DFT results

Within HSE06-D3(BJ)//r2SCAN+rVV10, (cyclopentadienyl)tris(dimethylamido)hafnium adsorbed on a full inhibitor layer of CF3COOH (bound by CF3COOH + OH* → C2O2F3* + H2O; 3.4 per nm²), less one molecule per cell, on a-SiO2 with an OH site density of 4.1 sites/nm² (1.45 nm² cell) (remark: not checked against measurements; one patch of a glass that a learned potential made; the slab has a lower form) is found to have a molecular ΔE_ads (negative for binding) of -0.77 eV.
Within optB88-vdW//r2SCAN+rVV10, ZrCl4 adsorbed on a full inhibitor layer of aniline (bound by aniline → C6H6N* + ½ H2; 4.5 per nm²) on pristine (100) surface of TiN (1.78 nm² cell) (remark: not checked against measurements) is found to have a molecular ΔE_ads (negative for binding) of -0.47 eV.
Within HSE06-D3(BJ)//r2SCAN+rVV10, bis(ethylcyclopentadienyl)ruthenium adsorbed on hydroxylated monoclinic HfO2(-111), with 2.3 terminal OH and 2.3 bridging OH per nm² (1.31 nm² cell) (remark: not checked against measurements) is found to have a molecular ΔE_ads (negative for binding) of -1.29 eV.
Within rev-vdW-DF2//r2SCAN+rVV10, MoO2Cl2 adsorbed on a full inhibitor layer of aniline (bound by aniline → C6H6N* + ½ H2; 4.0 per nm²), less one molecule per cell, on O-precovered Ru(0001) (θ = 0.25 ML, hcp hollows, 2×2 structure) (1.76 nm² cell) (remark: not checked against measurements) is found to have a molecular ΔE_ads (negative for binding) of -1.62 eV.